First-principles data

With r²SCAN, we obtain for an O atom (bonded to 2 In and 2 Zn; 2.98 Å from the defect) at interstitial H (charge +1; as a hydroxyl; nearest metals In at 2.6 Å, In at 2.6 Å, Zn at 2.8 Å, In at 2.8 Å and Zn at 3.0 Å) in underdense amorphous InGaZnO4 of density 4.75 g/cm³ (remark: not checked against measurements; a learned potential made the glass; without the cell's charged background, about 0.2 eV higher per unit of positive charge; with the core hole its sign may differ) an O 1s binding energy shift in the initial-state approximation, relative to the O mean in the pristine film of -0.10 eV and a change in the atom's initial-state O 1s binding energy on introducing the defect of 0.17 eV.
Calculations on the 10-cation-layer free-standing (0001) slab of hexagonal wurtzite AlN (P63mc) (2×2 cell, with 1 × (N³⁻ added on the positive face and N³⁻ taken off on the negative face) per 33 Å² cell) with r2SCAN+rVV10 (remark: not checked against measurements) yield a polar displacement at the film center normalized to the bulk value (along the bulk polar direction) of 99 %, an in-plane polar displacement of cations relative to anions at the film centre (magnitude) of 0.000 Å and a relative cation–anion displacement at the centre of the film (positive for cations shifted towards the positive surface) of 0.584 Å.
Calculations on dinickel boride (I4/mcm, tetragonal) with rev-vdW-DF2 (remark: not checked against measurements) yield a formation enthalpy at 298 K including harmonic vibrational contributions of -0.298 eV per atom.
Calculations on Sn2Ba3O7 (I4/mmm, tetragonal) with HSE06 on r2SCAN+rVV10 geometries yield a calculated band gap of 3.64 eV.
Calculations on a two-atom system of uncharged Mg and Hf in free space (minimum-energy electronic state among those found) with scalar-relativistic r2SCAN yield an ε_HOMO(R = 2 Å) of -3.58 eV, an ε_HOMO(R = 2.2 Å) of -3.41 eV, an ε_HOMO(R = 2.4 Å) of -3.92 eV, an ε_HOMO(R = 2.6 Å) of -3.99 eV and an ε_HOMO(R = 2.8 Å) of -4.04 eV.
Calculations on O in an interstitial position (O(i)) in rhombohedral aluminum fluoride (each chemical potential set to the energy per atom of the pure element) with HSE (remark: a lower state may be missing; not checked against measurements) yield a defect formation energy E^f for a mid-gap Fermi level of 3.21 eV, an equilibrium charge state for a mid-gap Fermi level of 0.00 e, a formation energy E_f of the defect with charge +1 for a Fermi level at the top of the valence band of 1.21 eV, a formation energy E_f of the defect with charge 0 for a Fermi level at the top of the valence band of 3.21 eV and a formation energy E_f of the defect with charge -1 for a Fermi level at the top of the valence band of 9.44 eV.
With RPBE//rev-vdW-DF2, we obtain for the reaction HfCp(NH)* → HfCpN* + H* on Hf/N-terminated HfN(100) (remark: the program warned about an electronic state; the barrier may be too low, as DFT didn't follow the whole path) an activation energy (Ea) relative to the adsorbed reactant state of 1.07 eV.
With r²SCAN, we obtain for O interstitial in amorphous In-Ga-Zn-O (In:Ga:Zn = 3:1:1) (incorporated as peroxide when the defect charge is 0, one O forming bonds of 2.11 and 2.11 Å to In, the other of 2.06 Å to Zn and 2.15 Å to In, Fermi level at the CB minimum, chemical potential set by ½O2) (remark: a learned potential made the glass; not checked against measurements, and a related check on crystals missed; one site in one model) a formation energy in charge state 0 of 0.65 eV and a formation energy in charge state -2 of -0.76 eV.
With rev-vdW-DF2//r2SCAN+rVV10, we obtain for the reaction MoO2Cl2 → MoOCl2* + O* on bare TiC(100) surface (1.21 nm² periodic slab model) (remark: not checked against measurements; a structure isn't fully relaxed) an energy of the adsorbed products relative to the separated reactants of -2.07 eV.
With rev-vdW-DF2 with spin-orbit coupling, we obtain for a bilayer of WSSe (S-W-Se from the bottom) on MoSSe (S-Mo-Se from the bottom) in AbA CbC stacking (site letters run upward, cations lowercase and anions uppercase, layers constrained to equal in-plane lattice constants) (remark: not checked against measurements) a vacuum-aligned VBM at Γ (upper-side vacuum) of -4.709 eV, a wavefunction weight on layer 1 from the bottom at the valence band edge Ev of 75 %, a wavefunction weight on layer 2 from the bottom at the valence band edge Ev of 25 %, a conduction band edge Ec at 0.55 of the Γ–K distance from the zone center, relative to the vacuum level on the upper side of -3.667 eV, a CBM weight on layer 1 from the bottom of 13 % and a CBM weight on layer 2 from the bottom of 87 %.
With r2SCAN+rVV10//rev-vdW-DF2, we obtain for the H-transfer step from adsorbed CH3NC(CH3)O to the Ir(111) surface, CH3NC(CH3)O* → CH3C(O)NCH2* + H* (remark: the same calculation in rev-vdW-DF2 missed its lab check) an activation energy (Ea) relative to the adsorbed reactant state of 0.80 eV.
With r²SCAN, we obtain for C in an interstitial position (C(i)) in ruthenium (P6_3/mmc, hexagonal) (remark: not checked against measurements) a site energy of C relative to its most favourable site, E_f − E_f,min of 0.00 eV.